{"formula": "FeF2", "sg": "Pbca", "xc": "r²SCAN+U", "mean Bader charge on iron atoms [e]": 1.61, "mean Bader charge on fluorine atoms [e]": -0.81}
{"formula": "Al6Ru5Zn", "sg": "Immm", "xc": "DFT (r2SCAN)", "mean Bader charge on ruthenium atoms [e]": -2.34, "mean Bader charge on zinc atoms [e]": -0.23, "mean Bader charge on aluminum atoms [e]": 1.99}
{"formula": "CaHf2O8Te", "sg": "Cmmm", "xc": "DFT (r2SCAN)", "mean Bader charge on calcium atoms [e]": 1.61, "mean Bader charge on hafnium atoms [e]": 2.73, "mean Bader charge on tellurium atoms [e]": 3.51, "mean Bader charge on oxygen atoms [e]": -1.32}
{"formula": "ScSiZn", "sg": "P63/mmc", "xc": "DFT (r2SCAN)", "mean Bader charge on scandium atoms [e]": 1.48, "mean Bader charge on zinc atoms [e]": -0.38, "mean Bader charge on silicon atoms [e]": -1.10}
{"formula": "LiMgPo2Rb", "sg": "I-4m2", "xc": "r²SCAN+rVV10", "mean Bader charge on rubidium atoms [e]": 0.80, "mean Bader charge on lithium atoms [e]": 0.87, "mean Bader charge on magnesium atoms [e]": 1.56, "mean Bader charge on polonium atoms [e]": -1.61}
{"formula": "CaAu3Ge", "sg": "P4/nmm", "xc": "DFT (r2SCAN)", "mean Bader charge on calcium atoms [e]": 1.51, "mean Bader charge on gold atoms [e]": -0.56, "mean Bader charge on germanium atoms [e]": 0.18}
{"formula": "TiVFe", "sg": "Cmcm", "xc": "DFT (r2SCAN)", "mean Bader charge on titanium atoms [e]": 1.03, "mean Bader charge on vanadium atoms [e]": 0.13, "mean Bader charge on iron atoms [e]": -1.16}
{"formula": "Ga3Pd2", "sg": "P-3m1", "xc": "DFT (r2SCAN)", "mean Bader charge on palladium atoms [e]": -0.73, "mean Bader charge on gallium atoms [e]": 0.49}
{"formula": "AsHgPd5", "sg": "P4/mmm", "xc": "DFT (r2SCAN)", "mean Bader charge on palladium atoms [e]": -0.07, "mean Bader charge on mercury atoms [e]": 0.12, "mean Bader charge on arsenic atoms [e]": 0.23}
{"formula": "Co2HfIr2Zn2Zr", "sg": "P-4m2", "xc": "DFT (r2SCAN)", "mean Bader charge on hafnium atoms [e]": 1.68, "mean Bader charge on zirconium atoms [e]": 1.65, "mean Bader charge on cobalt atoms [e]": -0.28, "mean Bader charge on iridium atoms [e]": -1.64, "mean Bader charge on zinc atoms [e]": 0.26}
{"formula": "Co2Rh7", "sg": "P-31m", "xc": "DFT (r2SCAN)", "mean Bader charge on cobalt atoms [e]": 0.42, "mean Bader charge on rhodium atoms [e]": -0.12}
{"formula": "C21H15BrOS", "sg": "P-1", "xc": "r²SCAN+rVV10", "mean Bader charge on carbon atoms [e]": 0.01, "mean Bader charge on hydrogen atoms [e]": 0.06, "mean Bader charge on oxygen atoms [e]": -1.16, "mean Bader charge on sulfur atoms [e]": 0.09, "mean Bader charge on bromine atoms [e]": -0.11}
{"formula": "Nb8Ru", "sg": "I4/mmm", "xc": "DFT (r2SCAN)", "mean Bader charge on niobium atoms [e]": 0.17, "mean Bader charge on ruthenium atoms [e]": -1.35}
{"formula": "BiInMoO6", "sg": "P-31c", "xc": "DFT (r2SCAN)", "mean Bader charge on bismuth atoms [e]": 2.10, "mean Bader charge on indium atoms [e]": 2.01, "mean Bader charge on molybdenum atoms [e]": 2.87, "mean Bader charge on oxygen atoms [e]": -1.16}
{"formula": "Ga9Ir3Zr2", "sg": "Cmcm", "xc": "DFT (r2SCAN)", "mean Bader charge on zirconium atoms [e]": 1.52, "mean Bader charge on iridium atoms [e]": -1.57, "mean Bader charge on gallium atoms [e]": 0.19}
{"formula": "K4Np3PaS8", "sg": "R-3m", "xc": "r²SCAN+rVV10", "mean Bader charge on potassium atoms [e]": 0.80, "mean Bader charge on protactinium atoms [e]": 2.13, "mean Bader charge on neptunium atoms [e]": 1.81, "mean Bader charge on sulfur atoms [e]": -1.34}